Crystal; System; Method; Remark; Mean ICOHP of the intact back bonds to O, W before the modification (surface W bonded to 2 F of the added atoms) [eV]; Mean ICOHP of the intact back bonds to O, W after the modification (surface W bonded to 2 F of the added atoms) [eV]
W(110) + 0.5 ML O (2×1, 3-fold hollow) + 7.1 F(ads) per nm²; 1.13 nm² cell; r²SCAN+rVV10; "a rebuilt layer, which a real surface needn't reach; from a provisional projection"; -2.71; -2.37